Simulation summary

reaction Al(CH3CH(CH2)CH3)2(CH3O)* → Al(CH3CH(CH2)CH3)2* + CH3O* on Al-terminated D023-ZrAl3(110); optB88-vdW//rev-vdW-DF2 (remark: this method puts whole depositions too far uphill); reaction energy E_rxn, non-interacting separate adsorbates: 0.14 eV
elementary step HCO* + * → CO* + H* on Rh(100); r²SCAN+rVV10//rev-vdW-DF2 (remark: not checked against measurements); reaction energy E_rxn, non-interacting separate adsorbates: -0.66 eV
CCCHCHCC* → CCHCHCC* + C* on Ir(100); r²SCAN+rVV10//rev-vdW-DF2 (remark: not checked against measurements); reaction energy E_rxn, non-interacting separate adsorbates: -0.08 eV
the reaction Ni(tmeda)Cl* + Al(CH3)2Cl2* → Ni(tmeda)(CH3)Cl* + Al(CH3)Cl2* on Al-terminated NiAl(100), tmeda: tetramethylethylenediamine; r²SCAN+rVV10//rev-vdW-DF2 (remark: this method puts whole depositions too far uphill; a bond is so stretched that an adsorbate may be little more than its pieces); reaction energy E_rxn, non-interacting separate adsorbates: 0.37 eV
AlH(CH3)2I* → AlH(CH3)2* + I* on Al/Cu-terminated η2-CuAl(001) (axes b < c < a); r²SCAN+rVV10//rev-vdW-DF2 (remark: this method puts whole depositions too far uphill); reaction energy E_rxn, non-interacting separate adsorbates: -0.34 eV